DFT results

LiLu2NbO6 (space group P21/c) by r2SCAN meta-GGA (remark: doubtful: it includes the strain energy of another functional's geometry) => formation enthalpy -3.35 eV atom⁻¹
LaFCl2 (space group R3m), P = 8 GPa by HSE06+D3 => cell parameter a 4.097 angstrom, lattice parameter c 16.46 angstrom, D_calc 4.763 g/cc, mean nearest-neighbour (NN) spacing 2.631 angstrom, smallest first-neighbour distance of lanthanum 2.366 angstrom, longest La–neighbour distance in the first coordination sphere 2.366 angstrom
PtAs2O2 (space group R-3m) by vdW-DF3-opt2 => calculated bandgap energy 0.00 eV
BaNiO3 (space group P63mc), +1% biaxial strain in the (10-10) plane by HSE06 hybrid DFT => calculated bandgap energy 3.07 eV
Ru6AgCu (space group C2/m) by DFT (PBEsol) => D_calc 11.95 g/cc, mean nearest-neighbour (NN) spacing 2.604 angstrom, cell parameter a 8.651 angstrom, b 3.717 angstrom, lattice parameter c 7.455 angstrom, conventional unit cell angle β 115.6 °
ScV2Ga4 (space group I4/mmm) by HSE06 hybrid DFT => elastic constant C33 271.4 GPa, elastic constant C44 79.12 GPa, Poisson's ratio (Voigt–Reuss–Hill average) 0.226, aggregate compressional wave velocity V_P 6.171 km s⁻¹, S-wave velocity of the polycrystalline material 3.671 km s⁻¹, Θ_D (elastic) 487.5 K
Pd8Sn3 (space group C2/m), +4.5% [100] uniaxial strain by HSE06 hybrid DFT => cell volume per atom 16.3 Å3/atom
LiY2RuO6 (space group C2/m) by HSE06 hybrid DFT => calculated bandgap energy 2.25 eV